- PdCuAs₆ (No. 12): r2SCAN mean atoms-in-molecules (AIM) charge on Pd -0.10 e, mean atoms-in-molecules (AIM) charge on Cu 0.28 e, mean atoms-in-molecules (AIM) charge on As -0.03 e
- Eu₂GeS₄ (No. 4): r2SCAN mean atoms-in-molecules (AIM) charge on Eu 1.53 e, mean atoms-in-molecules (AIM) charge on Ge 1.38 e, mean atoms-in-molecules (AIM) charge on S -1.11 e
- Hf₅NiSb₃ (No. 193): r2SCAN mean atoms-in-molecules (AIM) charge on Hf 1.21 e, mean atoms-in-molecules (AIM) charge on Ni -1.43 e, mean atoms-in-molecules (AIM) charge on Sb -1.54 e
- CaZnIn5 (P4/mmm): r2SCAN mean atoms-in-molecules (AIM) charge on Ca 1.31 e, mean atoms-in-molecules (AIM) charge on Zn -0.19 e, mean atoms-in-molecules (AIM) charge on In -0.22 e
- Sc2Fe3Sn (P63/mmc): r2SCAN mean atoms-in-molecules (AIM) charge on Sc 1.46 e, mean atoms-in-molecules (AIM) charge on Fe -0.62 e, mean atoms-in-molecules (AIM) charge on Sn -1.04 e
- Ca4RhAu (C2/c): r2SCAN mean atoms-in-molecules (AIM) charge on Ca 1.20 e, mean atoms-in-molecules (AIM) charge on Rh -2.31 e, mean atoms-in-molecules (AIM) charge on Au -2.47 e
- Rb2LiBiF6 (Fm-3m): r2SCAN mean atoms-in-molecules (AIM) charge on Rb 0.90 e, mean atoms-in-molecules (AIM) charge on Li 0.93 e, mean atoms-in-molecules (AIM) charge on Bi 2.18 e, mean atoms-in-molecules (AIM) charge on F -0.82 e
- K₂Rh₂SnO₆ (No. 12): r2SCAN mean atoms-in-molecules (AIM) charge on K 0.85 e, mean atoms-in-molecules (AIM) charge on Rh 1.31 e, mean atoms-in-molecules (AIM) charge on Sn 2.43 e, mean atoms-in-molecules (AIM) charge on O -1.12 e
- MnRh4ZnGa2 (P4/mmm): r2SCAN mean atoms-in-molecules (AIM) charge on Mn 0.89 e, mean atoms-in-molecules (AIM) charge on Rh -0.64 e, mean atoms-in-molecules (AIM) charge on Zn 0.50 e, mean atoms-in-molecules (AIM) charge on Ga 0.59 e
- SrPtAs (No. 187): r2SCAN mean atoms-in-molecules (AIM) charge on Sr 1.46 e, mean atoms-in-molecules (AIM) charge on Pt -0.95 e, mean atoms-in-molecules (AIM) charge on As -0.51 e
- Sb₃O₄Cl (No. 13): r2SCAN mean atoms-in-molecules (AIM) charge on Sb 1.97 e, mean atoms-in-molecules (AIM) charge on O -1.30 e, mean atoms-in-molecules (AIM) charge on Cl -0.74 e
- Cr₂IrB₂ (No. 71): r2SCAN mean atoms-in-molecules (AIM) charge on Cr 1.05 e, mean atoms-in-molecules (AIM) charge on Ir -1.13 e, mean atoms-in-molecules (AIM) charge on B -0.49 e
- LaIrCuIn₅ (No. 44): r2SCAN mean atoms-in-molecules (AIM) charge on La 1.57 e, mean atoms-in-molecules (AIM) charge on Ir -1.51 e, mean atoms-in-molecules (AIM) charge on Cu -0.58 e, mean atoms-in-molecules (AIM) charge on In 0.10 e
- Pd2Ag8Au (C2/m): r2SCAN mean atoms-in-molecules (AIM) charge on Pd -0.20 e, mean atoms-in-molecules (AIM) charge on Ag 0.09 e, mean atoms-in-molecules (AIM) charge on Au -0.34 e
- C16H18N4O2 (P-1): r²SCAN+rVV10 mean atoms-in-molecules (AIM) charge on C 0.37 e, mean atoms-in-molecules (AIM) charge on H 0.10 e, mean atoms-in-molecules (AIM) charge on O -1.25 e, mean atoms-in-molecules (AIM) charge on N -1.30 e
- full-Heusler Co₂TiSi: r2SCAN mean atoms-in-molecules (AIM) charge on Co -0.56 e, mean atoms-in-molecules (AIM) charge on Ti 1.38 e, mean atoms-in-molecules (AIM) charge on Si -0.26 e
- YMgCo (No. 63): r2SCAN mean atoms-in-molecules (AIM) charge on Y 1.48 e, mean atoms-in-molecules (AIM) charge on Mg 0.13 e, mean atoms-in-molecules (AIM) charge on Co -1.61 e
- AgInSnSe₃ (No. 63): r²SCAN+rVV10 mean atoms-in-molecules (AIM) charge on Ag 0.22 e, mean atoms-in-molecules (AIM) charge on In 1.23 e, mean atoms-in-molecules (AIM) charge on Sn 0.91 e, mean atoms-in-molecules (AIM) charge on Se -0.79 e
- YAuSi (No. 47): r2SCAN mean atoms-in-molecules (AIM) charge on Y 1.81 e, mean atoms-in-molecules (AIM) charge on Au -1.49 e, mean atoms-in-molecules (AIM) charge on Si -0.32 e
- C₁₈H₄₈Ge₄Si (No. 146): r²SCAN+rVV10 mean atoms-in-molecules (AIM) charge on Ge 0.80 e, mean atoms-in-molecules (AIM) charge on Si 2.35 e, mean atoms-in-molecules (AIM) charge on C -0.33 e, mean atoms-in-molecules (AIM) charge on H 0.01 e
- Ca₃IrSi₃ (No. 63): r2SCAN mean atoms-in-molecules (AIM) charge on Ca 1.34 e, mean atoms-in-molecules (AIM) charge on Ir -1.75 e, mean atoms-in-molecules (AIM) charge on Si -0.76 e
- Bi4NiS7 (C2/m): r2SCAN mean atoms-in-molecules (AIM) charge on Bi 1.36 e, mean atoms-in-molecules (AIM) charge on Ni 0.89 e, mean atoms-in-molecules (AIM) charge on S -0.91 e
- Sc₂Rh₅Si (No. 55): r2SCAN mean atoms-in-molecules (AIM) charge on Sc 1.58 e, mean atoms-in-molecules (AIM) charge on Rh -0.74 e, mean atoms-in-molecules (AIM) charge on Si 0.54 e
- Sr3Ni4Cu2P6 (Immm): r2SCAN mean atoms-in-molecules (AIM) charge on Sr 1.41 e, mean atoms-in-molecules (AIM) charge on Ni 0.06 e, mean atoms-in-molecules (AIM) charge on Cu 0.22 e, mean atoms-in-molecules (AIM) charge on P -0.82 e
- skutterudite Co₂Sn₃Se₃: r2SCAN mean atoms-in-molecules (AIM) charge on Co -0.01 e, mean atoms-in-molecules (AIM) charge on Sn 0.68 e, mean atoms-in-molecules (AIM) charge on Se -0.67 e
- Ba₂AuIn₄Ga₃ (No. 115): r2SCAN mean atoms-in-molecules (AIM) charge on Ba 1.26 e, mean atoms-in-molecules (AIM) charge on Au -1.00 e, mean atoms-in-molecules (AIM) charge on In -0.06 e, mean atoms-in-molecules (AIM) charge on Ga -0.43 e
- Hf₂Nb₄Al₃C₃ (No. 15): r2SCAN mean atoms-in-molecules (AIM) charge on Hf 1.56 e, mean atoms-in-molecules (AIM) charge on Nb 1.07 e, mean atoms-in-molecules (AIM) charge on Al -0.50 e, mean atoms-in-molecules (AIM) charge on C -1.95 e
- LaRuIr2Ga4 (R-3m): r2SCAN mean atoms-in-molecules (AIM) charge on La 1.54 e, mean atoms-in-molecules (AIM) charge on Ru -0.45 e, mean atoms-in-molecules (AIM) charge on Ir -1.31 e, mean atoms-in-molecules (AIM) charge on Ga 0.38 e
- LiYO₂ (No. 62): r2SCAN mean atoms-in-molecules (AIM) charge on Li 0.88 e, mean atoms-in-molecules (AIM) charge on Y 2.19 e, mean atoms-in-molecules (AIM) charge on O -1.54 e
- AgGaGeTe₄ (No. 82): r²SCAN+rVV10 mean atoms-in-molecules (AIM) charge on Ag 0.11 e, mean atoms-in-molecules (AIM) charge on Ga 0.67 e, mean atoms-in-molecules (AIM) charge on Ge 0.41 e, mean atoms-in-molecules (AIM) charge on Te -0.30 e
- YCo9Si2 (I41/amd): r2SCAN mean atoms-in-molecules (AIM) charge on Y 1.77 e, mean atoms-in-molecules (AIM) charge on Co -0.23 e, mean atoms-in-molecules (AIM) charge on Si 0.15 e
- NaY(CN₂)₂ (No. 60): r2SCAN mean atoms-in-molecules (AIM) charge on Na 0.88 e, mean atoms-in-molecules (AIM) charge on Y 2.23 e, mean atoms-in-molecules (AIM) charge on C 1.77 e, mean atoms-in-molecules (AIM) charge on N -1.67 e